DFT results

AlGa7As4Sb4 in P3m1, No. 156 by r2SCAN meta-GGA → mixing enthalpy with respect to P3m1 Ga2AsSb and P3m1 Al2AsSb 7.609 meV per atom